1. Ge, interstitial Cr atom, at the measured lattice, charge +1, spin 5/2, about Td symmetry, nucleus: Cr with 10 Ge at 2.57 to 2.86 Å, part of the defect and with the most spin: r²SCAN on HSE06 geometries (remark: not checked against measurements) nuclear quadrupole coupling e²qQ/h of ⁵³Cr 0.00 MHz
2. first intermediate in the aqueous cleavage of the B-O bond of B(OH)2-OSi(OH)3 (a cluster model of borosilicate glass) by HF, 6 further explicit waters, etchant at 1 mol/L, associative path; at this point: adduct: ωB97M-V/SMD//B3LYP-D4 bond order (Wiberg) of the B–O linkage to the departing fragment 0.80, IAO charge on the central B atom 0.93 e, IAO atomic charge on the departing O atom -0.91 e, Wiberg bond index (WBI) for the new B-F bond 0.66